Computed values

1. wurtzite zinc(II) oxide, C-for-O substitution, charge +1, spin 3/2, about C3v symmetry, nucleus: O with 4 Zn at 1.93 to 2.00 Å, 3.22 Å from the atom with the most spin, mean of 9 alike: DD-PBE0 on HSE06 geometries (remark: this charge is never the stable one) isotropic part of the ¹⁷O hyperfine tensor -3.43 MHz, uniaxial hyperfine constant b of the oxygen-17 nucleus (A∥ = a + 2b) -2.66 MHz, quadrupolar coupling constant χ of oxygen-17 -0.65 MHz, Voronoi spin population of the atom 0.042 electrons